Simulation summary

crystal  case  theory  remark  result
clean (110) facet of W  reaction MoCl5 → MoCl5* (between the inhibitors) at a full inhibitor layer of 1-octanethiol (bound by OctSH → C8H17S* + ½ H2; 6.1 per nm²), less one molecule per cell,, A = 1.48 nm² per cell  optB88-vdW//r2SCAN+rVV10  not checked against measurements; the inhibitors move aside, over an unknown barrier; the top may be a constrained point on the way into the layer  energy of the transition state with respect to the separated reactants -0.55 eV
clean (0001) facet of Ru  reaction Hf(NMe2)4 → Hf(NMe2)3* + NMe2* (Hf(NMe2)4 = tetrakis(dimethylamido)hafnium) at a full inhibitor layer of 1-octanethiol (bound by OctSH → C8H17S* + ½ H2; 5.7 per nm²), A = 1.57 nm² per cell  r2SCAN+rVV10  not checked against measurements; from a constrained structure, not a true saddle  energy of the transition state with respect to the separated reactants 9.22 eV; ΔE‡ (from the adsorbed state) 9.72 eV; ΔETS, inhibited minus uninhibited surface, each at its best site 12.41 eV